With AM05, we obtain for a (10-10) film of PdCrSb2 (about 7 Å thick, with Si for the outermost Sb) a calculated band gap of 0.00 eV.
Calculations on the (11$\bar{2}$0) face of rhombohedral sodium niobate (space group No. 161) (8.2 Å film) with LDA yield an ionization energy of 6.97 eV.
With PBE, we obtain for the (010) face of monoclinic InGaAlN$_{3}$ (space group No. 8) (8.1 Å film) (remark: doubtful: it includes the strain energy of another functional's geometry) a surface energy of 1.67 J/m2.
Calculations on a neutral missing La atom (site 2 of 2) in monoclinic SrLa$_{2}$P$_{2}$Cl$_{2}$ (space group No. 9) (28-atom cell, from the pure elements) with PW91 (remark: doubtful: it includes the strain energy of another functional's geometry) yield a formation energy of 3.87 eV.
Calculations on the (100) face of tetragonal PtNiAl$_{2}$ (space group No. 139) (6.2 Å film) with PBEsol yield a work function of 4.87 eV.
Calculations on a neutral missing S atom in hexagonal cesium lithium sulfate (space group No. 173) (28-atom cell, from the pure elements) with LDA (remark: doubtful: it includes the strain energy of another functional's geometry) yield a formation energy of 14.03 eV.
Calculations on the (100) surface of WMoSi4 (space group C2/m) (3.9 Å film) with PBE yield a work function of 4.45 eV.
With WC, we obtain for the (010) face of orthorhombic MgCdZn$_{2}$O$_{4}$ (space group No. 38) (3.9 Å film) (remark: doubtful: it includes the strain energy of another functional's geometry) a surface energy of 2.81 J/m2.